Computed values

At the DFT (r2SCAN) level, Sr3GeO5 in P4/ncc (at 300 K) shows a frequency at 50% cumulative lattice thermal conductivity for 100 nm grains of 64 cm^-1 and a frequency at 90% cumulative lattice thermal conductivity for 100 nm grains of 170 cm^-1.
At the r2SCAN+rVV10 level, monoclinic lanthanum diarsenide in P21/c, no. 14 (at 600 K) shows a frequency at 50% cumulative lattice thermal conductivity for 100 nm grains of 58 cm^-1 and a frequency at 90% cumulative lattice thermal conductivity for 100 nm grains of 114 cm^-1.
At the DFT (r2SCAN) level, LiSrBO3 in P21/c (at 300 K) shows a frequency at 50% cumulative lattice thermal conductivity for 100 nm grains of 67 cm^-1 and a frequency at 90% cumulative lattice thermal conductivity for 100 nm grains of 139 cm^-1.
According to DFT (r2SCAN), orthorhombic calcium zinc oxysulfide in Pnma, no. 62 (at 300 K) has a frequency at 50% cumulative lattice thermal conductivity for 100 nm grains of 78 cm^-1 and a frequency at 90% cumulative lattice thermal conductivity for 100 nm grains of 197 cm^-1.
According to DFT (r2SCAN), rhombohedral BiZnO3 in R3, no. 146 (at 300 K) has a frequency at 50% cumulative lattice thermal conductivity for 100 nm grains of 45 cm^-1 and a frequency at 90% cumulative lattice thermal conductivity for 100 nm grains of 206 cm^-1.
At the DFT (r2SCAN) level, hexagonal Dy3WO6(BO3) in P63, no. 173 (at 600 K) shows a frequency at 50% cumulative lattice thermal conductivity for 100 nm grains of 54 cm^-1 and a frequency at 90% cumulative lattice thermal conductivity for 100 nm grains of 313 cm^-1.
According to r2SCAN+rVV10, RbCu3Se2 in P-3m1 (at 300 K) has a frequency at 50% cumulative lattice thermal conductivity for 100 nm grains of 35 cm^-1 and a frequency at 90% cumulative lattice thermal conductivity for 100 nm grains of 86 cm^-1.
According to DFT (r2SCAN), cubic distrontium germanide in Fm-3m, no. 225 (at 600 K) has a frequency at 50% cumulative lattice thermal conductivity for 100 nm grains of 58 cm^-1 and a frequency at 90% cumulative lattice thermal conductivity for 100 nm grains of 103 cm^-1.
At the DFT (r2SCAN) level, pyrochlore terbium stannate (at 300 K) shows a frequency at 50% cumulative lattice thermal conductivity for 100 nm grains of 68 cm^-1 and a frequency at 90% cumulative lattice thermal conductivity for 100 nm grains of 261 cm^-1.
At the DFT (r2SCAN) level, orthorhombic LaOS in Cmce, no. 64 (at 600 K) shows a frequency at 50% cumulative lattice thermal conductivity for 100 nm grains of 76 cm^-1 and a frequency at 90% cumulative lattice thermal conductivity for 100 nm grains of 323 cm^-1.
According to DFT (r2SCAN), monoclinic YBiO3 in C2/c, no. 15 (at 600 K) has a frequency at 50% cumulative lattice thermal conductivity for 100 nm grains of 54 cm^-1 and a frequency at 90% cumulative lattice thermal conductivity for 100 nm grains of 252 cm^-1.
At the DFT (r2SCAN) level, NbO(AsO4) in P4/n (at 600 K) shows a frequency at 50% cumulative lattice thermal conductivity for 100 nm grains of 90 cm^-1 and a frequency at 90% cumulative lattice thermal conductivity for 100 nm grains of 322 cm^-1.
At the DFT (r2SCAN) level, monoclinic SrGe3S4 in Pm, no. 6 (at 600 K) shows a frequency at 50% cumulative lattice thermal conductivity for 100 nm grains of 60 cm^-1 and a frequency at 90% cumulative lattice thermal conductivity for 100 nm grains of 150 cm^-1.
At the r2SCAN+rVV10 level, rhombohedral Sr5Ca3Te8 in R-3m, no. 166 (at 600 K) shows a frequency at 50% cumulative lattice thermal conductivity for 100 nm grains of 55 cm^-1 and a frequency at 90% cumulative lattice thermal conductivity for 100 nm grains of 93 cm^-1.
According to r2SCAN+U, MgCoTeO6 in P-31c (at 600 K) has a frequency at 50% cumulative lattice thermal conductivity for 100 nm grains of 101 cm^-1 and a frequency at 90% cumulative lattice thermal conductivity for 100 nm grains of 271 cm^-1.
According to DFT (r2SCAN), monoclinic dicalcium silicate in P21/c, no. 14 (at 600 K) has a frequency at 50% cumulative lattice thermal conductivity for 100 nm grains of 78 cm^-1 and a frequency at 90% cumulative lattice thermal conductivity for 100 nm grains of 299 cm^-1.
At the r2SCAN+rVV10 level, tetragonal ZnInAlSe4 in I-4, no. 82 (at 300 K) shows a frequency at 50% cumulative lattice thermal conductivity for 100 nm grains of 46 cm^-1 and a frequency at 90% cumulative lattice thermal conductivity for 100 nm grains of 86 cm^-1.
At the r2SCAN+rVV10 level, SrAg2SnSe2S2 in C2 (at 300 K) shows a frequency at 50% cumulative lattice thermal conductivity for 100 nm grains of 30 cm^-1 and a frequency at 90% cumulative lattice thermal conductivity for 100 nm grains of 119 cm^-1.
According to DFT (r2SCAN), tetragonal KNaLaNbO5 in P4/nmm, no. 129 (at 300 K) has a frequency at 50% cumulative lattice thermal conductivity for 100 nm grains of 67 cm^-1 and a frequency at 90% cumulative lattice thermal conductivity for 100 nm grains of 385 cm^-1.
At the DFT (r2SCAN) level, monoclinic lithium ytterbium tetraphosphate in C2/c, no. 15 (at 600 K) shows a frequency at 50% cumulative lattice thermal conductivity for 100 nm grains of 61 cm^-1 and a frequency at 90% cumulative lattice thermal conductivity for 100 nm grains of 949 cm^-1.
At the DFT (r2SCAN) level, rhombohedral NaTmS2 in R-3m, no. 166 (at 600 K) shows a frequency at 50% cumulative lattice thermal conductivity for 100 nm grains of 75 cm^-1 and a frequency at 90% cumulative lattice thermal conductivity for 100 nm grains of 148 cm^-1.
According to DFT (r2SCAN), orthorhombic La2SiO4Te in Pbcm, no. 57 (at 300 K) has a frequency at 50% cumulative lattice thermal conductivity for 100 nm grains of 65 cm^-1 and a frequency at 90% cumulative lattice thermal conductivity for 100 nm grains of 244 cm^-1.
At the DFT (r2SCAN) level, monoclinic CsCr5Se8 in C2/m, no. 12 (at 300 K) shows a frequency at 50% cumulative lattice thermal conductivity for 100 nm grains of 70 cm^-1 and a frequency at 90% cumulative lattice thermal conductivity for 100 nm grains of 131 cm^-1.
At the DFT (r2SCAN) level, trigonal AgMgGaF6 in P-31c, no. 163 (at 300 K) shows a frequency at 50% cumulative lattice thermal conductivity for 100 nm grains of 55 cm^-1 and a frequency at 90% cumulative lattice thermal conductivity for 100 nm grains of 251 cm^-1.